First-principles data

* Sr3PbSe4 [Pmmm]: DFT-r2SCAN m_h* (harmonic average over directions) 0.436 mₑ
* OsNbSb [F4̄3m]: mTASK m_h* (harmonic average over directions) 0.492 mₑ